Computed values

* inverse spinel Zn₂SnO₄ [Imma]: r2SCAN mean on-site force constant Φ_ii of Zn 149 N/m, mean on-site force constant Φ_ii of Sn 437 N/m, mean on-site force constant Φ_ii of O 203 N/m
* rutile-type PdF₂ [P4₂/mnm], 300 K: r2SCAN lattice component of thermal conductivity (κ_l) 11 W m⁻¹ K⁻¹, lattice thermal conductivity κ_l in the absence of isotopic disorder 11 W m⁻¹ K⁻¹, κ_L at 100 nm grain size 7.8 W m⁻¹ K⁻¹, lattice thermal diffusivity 4.1 mm²/s, heat capacity at constant volume (C_v) 2.60 MJ/(m³ K), anharmonic phonon line width in % of frequency (heat-capacity-weighted average) 1.7
* Dy₂Cu(SO₄)₂(TeO₃)₂ [P1̄], 300 K: r2SCAN phonon frequency below which 50% of the heat is carried for a grain size of 100 nm 53 cm^-1, phonon frequency below which 90% of the heat is carried for a grain size of 100 nm 263 cm^-1
* PdGeF₆ [R3̄]: r2SCAN mean on-site force constant Φ_ii of Pd 209 N/m, mean on-site force constant Φ_ii of Ge 571 N/m, mean on-site force constant Φ_ii of F 159 N/m
* melilite-type Ba₂MnSi₂O₇: r²SCAN+U and HSE06 maximum longitudinal piezoelectric modulus e 0.03 C m⁻², effective d_33 along the optimum direction 0.3 pC/N, highest shear-mode piezoelectric charge coefficient 2.9 pC/N, magnitude of the hydrostatic piezoelectric strain constant 0.0 pC/N, largest longitudinal open-circuit electric field per unit uniaxial stress 4.2 mV m/N, largest electromechanical coupling k_t² 0.0 %
* strontium aluminum phosphide (Sr₃Al₂P₄) [C2/c], 300 K: r2SCAN lattice component of thermal conductivity (κ_l) 2.6 W m⁻¹ K⁻¹, lattice thermal conductivity κ_l in the absence of isotopic disorder 2.6 W m⁻¹ K⁻¹, κ_L at 100 nm grain size 1.6 W m⁻¹ K⁻¹, lattice thermal diffusivity 1.7 mm²/s, heat capacity at constant volume (C_v) 1.50 MJ/(m³ K), anharmonic phonon line width in % of frequency (heat-capacity-weighted average) 1.7
* ordered Ba₀.₅Sr₀.₅As₃ [Cm], free holes: HSE06 + SOC 300 K Seebeck coefficient when doped to 1e+18 carriers per cubic centimeter 81 uV/K, 300 K Seebeck coefficient when doped to 1e+19 carriers per cubic centimeter 180 uV/K, 300 K Seebeck coefficient when doped to 1e+20 carriers per cubic centimeter 80 uV/K
* cubic Laves phase NbCr₂: r2SCAN F_vib including zero-point energy at 50 K 40 meV per atom, F_vib including zero-point energy at 100 K 38 meV per atom, F_vib including zero-point energy at 200 K 25 meV per atom, F_vib including zero-point energy at 298 K 1 meV per atom, F_vib including zero-point energy at 600 K -111 meV per atom, F_vib including zero-point energy at 1000 K -319 meV per atom
* magnesium tantalum oxide (MgTa₂O₆) [P321]: r2SCAN (remark: signs depend on the cell's orientation) d11 coefficient 0.0 pC/N, d14 coefficient 5.1 pC/N
* barium gold tin selenide (BaAu₂SnSe₄) [I222]: r²SCAN+rVV10 mean on-site force constant Φ_ii of Ba 42 N/m, mean on-site force constant Φ_ii of Au 102 N/m, mean on-site force constant Φ_ii of Sn 187 N/m, mean on-site force constant Φ_ii of Se 116 N/m
* CoSi3P3 [P21]: r2SCAN mean phonon frequency ⟨ω⟩ for Co atoms 269 cm^-1, mean phonon frequency ⟨ω⟩ for Si atoms 338 cm^-1, mean phonon frequency ⟨ω⟩ for P atoms 335 cm^-1
* CsScGeS₃ [P2₁/m], 600 K: r²SCAN+rVV10 median v_g of heat-carrying phonons along the direction of lowest κ 1.6 km s⁻¹, median relaxation time of heat-carrying phonons along the lowest-κ direction 10 ps
* Li4TaNb3O12 [R3]: r2SCAN sum of the 0 K compliance matrix elements S11 and S12 4.47 1/TPa, s13(0 K) -1.25 1/TPa, s33(0 K) 4.80 1/TPa
* Mo2Te3Se [P3m1], at 600 K: r²SCAN+rVV10 median mean free path (MFP) of heat-conducting phonons 48 nm, median velocity of the phonons responsible for heat conduction 2.3 km s⁻¹, median relaxation time of heat-carrying phonons 16 ps
* Na₂SrMg(PO₄)₂ [C2/c]: r2SCAN (remark: without LO-TO splitting) top zone-centre optical mode 1176 cm^-1
* Ba₂Y(CO₃)₂F₃ [Pbcn], 300 K: r2SCAN κ_ph ∥ a 1.6 W m⁻¹ K⁻¹, lattice thermal conductivity along the b axis 1.7 W m⁻¹ K⁻¹, c-axis phonon thermal conductivity k_ph 1.6 W m⁻¹ K⁻¹